Simulation summary

According to HSE06, ruthenium at the silicon position in beta-NaFeO2-type MgSiN2 (1 out of 8) has a lattice parameter a of 5.338 angstrom, a length of lattice vector b of 6.482 angstrom, a lattice parameter c of 5.007 angstrom, a mean dopant–neighbour distance over the 4 closest atoms of 1.929 angstrom and a change in average atomic volume of 2.465 %.
According to r2SCAN, yttrium at the zirconium position in SrZrP2O8 (P-1) (1 out of 4) has a lattice parameter a of 5.190 angstrom, a length of lattice vector b of 7.759 angstrom, a lattice parameter c of 7.999 angstrom, a mean dopant–neighbour distance over the 7 closest atoms of 2.289 angstrom and a change in average atomic volume of 2.166 %.
According to PBEsol, manganese at the cobalt position (site 2 of 3) in RuCo5Cu2 (P-6m2) (20% Mn doping) (remark: doubtful) has a lattice parameter a of 2.506 angstrom, a lattice parameter c of 16.27 angstrom, a mean dopant–neighbour distance over the 12 closest atoms of 2.459 angstrom and a change in average atomic volume of -0.671 %.
At the r2SCAN level, Ni substituting for Cu in Au5CuBi (P4/mmm) (1 in 4) shows a lattice parameter a of 3.961 angstrom, a lattice parameter c of 8.706 angstrom, a mean dopant–neighbour distance over the 12 closest atoms of 2.821 angstrom and a change in average atomic volume of -0.270 %.
According to r²SCAN+D3(BJ), Ta2NbMoSe8 (P-6m2) has a lattice parameter a of 3.414 angstrom and a lattice parameter c of 25.90 angstrom.
According to r2SCAN, titanium at the zirconium position in Hf3Zr3VBi2 (P31m) (1 out of 9) has a lattice parameter a of 7.791 angstrom, a lattice parameter c of 3.795 angstrom, a mean dopant–neighbour distance over the 13 closest atoms of 3.275 angstrom and a change in average atomic volume of -0.660 %.
According to r2SCAN, boron at the carbon position (next to 3 Mo and 1 W) in W2MoSiC4 (P3m1) (1 out of 16) has a lattice parameter a of 3.139 angstrom, a lattice parameter c of 11.42 angstrom, a mean dopant–neighbour distance over the 4 closest atoms of 2.093 angstrom and a change in average atomic volume of 0.491 %.
According to r2SCAN, Ta2NbW4 (Cm) has a lattice parameter a of 4.566 angstrom, a length of lattice vector b of 3.203 angstrom and a lattice parameter c of 16.12 angstrom.
At the r2SCAN level, scandium at the hafnium position in HfPtNiZn (I-4m2) (1 out of 8) shows a lattice parameter a of 3.964 angstrom, a lattice parameter c of 7.530 angstrom, a mean dopant–neighbour distance over the 12 closest atoms of 2.759 angstrom and a change in average atomic volume of -0.309 %.
At the r2SCAN level, titanium at the yttrium position in YNi3Zn2 (Cmmm) (1 out of 6) shows a lattice parameter a of 4.990 angstrom, a length of lattice vector b of 8.409 angstrom, a lattice parameter c of 4.027 angstrom, a mean dopant–neighbour distance over the 18 closest atoms of 3.011 angstrom and a change in average atomic volume of -1.744 %.
According to HSE06, beryllium at the zinc position in Ag2ZnSiO4 (Pc) (1 out of 4) has a lattice parameter a of 5.384 angstrom, a length of lattice vector b of 5.427 angstrom, a lattice parameter c of 8.755 angstrom, a mean dopant–neighbour distance over the 4 closest atoms of 1.668 angstrom and a change in average atomic volume of -3.896 %.
At the r2SCAN level, aluminum at the silicon position in HfSn2SiO8 (I-4m2) (1 out of 4) shows a lattice parameter a of 6.699 angstrom, a lattice parameter c of 6.418 angstrom, a mean dopant–neighbour distance over the 4 closest atoms of 1.760 angstrom and a change in average atomic volume of 0.715 %.
At the r2SCAN level, lutetium at the yttrium position in YRhPtSi2 (Cmme) (1 out of 6) shows a lattice parameter a of 5.795 angstrom, a length of lattice vector b of 5.796 angstrom, a lattice parameter c of 9.923 angstrom, a mean dopant–neighbour distance over the 16 closest atoms of 3.170 angstrom and a change in average atomic volume of -0.386 %.
According to r2SCAN, Ti4Pd5Zn (P4/mmm) has a lattice parameter a of 2.825 angstrom and a lattice parameter c of 18.83 angstrom.
According to r2SCAN, Ga substituting for Mg (site 1 of 2) in Mg3CdO4 (Pmn21) (1 in 12) has a lattice parameter a of 6.725 angstrom, a length of lattice vector b of 5.776 angstrom, a lattice parameter c of 5.306 angstrom, a mean dopant–neighbour distance over the 4 closest atoms of 1.877 angstrom and a change in average atomic volume of 0.608 %.
According to r2SCAN, Rh2In9 (P2_1/c) has a lattice parameter a of 7.009 angstrom, a length of lattice vector b of 7.061 angstrom and a lattice parameter c of 9.753 angstrom.